DFT results

formula; symmetry; system; lab value; method; result
hcp zirconium(11-22); -; -; Zr (α (hcp), P63/mmc): mean surface energy = 1.9 J/m²; r²SCAN; γ_surf 1.88 J m-2
Hg3ZnTe4 (mercury zinc telluride); No. 121; -; -; HSE06; "calculated smallest direct gap 0.40 eV; ρ 7.28 g/cm^3; signed distance to the hull of all other phases (positive above) 5 meV per atom"
La3VO6; Cmc21; -; -; r²SCAN+U with independent particles and r²SCAN+U's gap; "polarization anisotropy of the absorption onset 0.02 eV; independent-particle electronic dielectric constant 4.45; optical absorption coefficient α at 589 nm 2.40 per μm; photovoltaic efficiency limit for an absorber thickness of 50 nm 4.6 %"
MgCdO2 (magnesium cadmium oxide); No. 166; (10-14) surface; -; r²SCAN; E_vac − E_VBM 5.13 eV
wurtzite BeO; P63mc; (10-10) surface; -; r²SCAN+rVV10; γ_surf 1.79 J m-2
Cd2AuGaSe4 (cadmium gold gallium selenide); No. 8; -; -; HSE06 with spin-orbit coupling where it matters, at 300 K; HSE06 electron DOS mass 0.11 m0
Y5AuTe4; I4/m; -; -; HSE06; net magnetic moment μ 0.00 μB per atom
LiZn2InS4 (lithium zinc indium sulfide); No. 121; -; -; AMSET without the carriers' screening of phonons (r²SCAN's bands fitted to HSE06's, with spin-orbit coupling); "fraction of hole scattering due to polar phonons in the pure crystal at 600 K 93 %; AMSET p-type PF_best/PF_worst at 600 K and the optimal doping for the best axis 1.1; AMSET best-axis power factor S²σ at optimal hole doping at 600 K 15.7 μW/(cm K²); AMSET electrical conductivity at 600 K for a hole concentration of 10¹⁹ cm⁻³ 10 S/cm; hole drift mobility μ computed using AMSET at a carrier density of 10¹⁹ cm⁻³ and 600 K 6 cm2/V·s"
spinel ZnSc2Se4; -; -; -; r²SCAN; r2SCAN electronic dielectric constant 8.01
Nb8Mo intermetallic; No. 69; (100) surface; -; r²SCAN+rVV10; γ_surf 2.58 J m-2
Hf3SiO8; P-43m; (111) surface; -; r²SCAN; γ_surf 1.49 J m-2
BaIn2Te4 (barium indium telluride); No. 66; (011) surface; -; r²SCAN; E_vac − E_VBM 5.75 eV
Zn3In2S6 (zinc indium sulfide); No. 146; -; -; r²SCAN+rVV10; B0 53 GPa
BaGe4O9; P321; -; -; HSE06; calculated band gap 5.22 eV
Pt3Se4 (platinum selenide); No. 166; -; -; Boltzmann equation in r²SCAN+rVV10; "relative coherence contribution to the lattice thermal conductivity at 300 K (BTE, r2SCAN) 0.65 %; average relative linewidth ⟨Γ/ω⟩ at 300 K from the r2SCAN phonon Boltzmann equation 0.38 %"
Co2VAl; Fm-3m; double counting: fixed, bands: r2scan, kelvin: 1100; -; r²SCAN+DMFT at 1100 K with a fixed double counting, paramagnetic, with an assumed rate for phonons; ρ (paramagnetic, DMFT, T = 1100 K) 163 micro-ohm cm
Mg2SnGeP4; No. 82; -; -; a calculation of effective masses (r²SCAN on HSE06's structure, without spin-orbit coupling); energy separation between the highest and second-highest valence bands at the VBM k-point 0.12 eV
MoRu3 intermetallic; No. 194; -; -; anisotropic Eliashberg theory in r²SCAN; anisotropic Migdal–Eliashberg critical temperature Tc (r²SCAN, SOC-corrected where applicable) 8.2 K
Ca2W3O8; Cm; -; -; r²SCAN+U; "BTE-calculated LTC along the a axis at 300 K using r2SCAN+U 7.34 W m⁻¹ K⁻¹; κ_lat,b (300 K, BTE, r²SCAN+U) 11.14 W m⁻¹ K⁻¹; κph ∥ c (300 K, BTE, r2SCAN with Hubbard U) 13.36 W m⁻¹ K⁻¹; maximum directional κL at 300 K from the r2SCAN+U phonon Boltzmann transport equation 13.50 W m⁻¹ K⁻¹; mean free path at which the normalized cumulative κph reaches 0.5 at 300 K in r²SCAN+U BTE calculations 70.2 nm; directionally averaged isotopically pure lattice thermal conductivity κ_lat at 300 K from the Boltzmann transport equation with r²SCAN+U 10.69 W m⁻¹ K⁻¹"
ilmenite-type manganese metastannate; -; -; -; r²SCAN with the gap of HSE06, with independent particles; "imaginary part of the film's refractive index at 248 nm 0.30; film refractive index at 248 nm 2.23"
CdIn2SnP4 (cadmium indium tin phosphide); No. 121; -; -; r²SCAN+rVV10; E_form -0.26 eV/atom
lithium aluminum selenide (LiAlSe2); No. 122; -; -; Slack's formula on r²SCAN+rVV10's elastic constants; Slack-model lattice thermal conductivity κL at 300 K 2.3 W m⁻¹ K⁻¹
BaInAs (barium indium arsenide); No. 62; -; -; r²SCAN+rVV10; V/N 31.6 Å³ per atom
Er3AsS2; Immm; -; -; r²SCAN; "shear modulus G 60 GPa; E-modulus 150 GPa"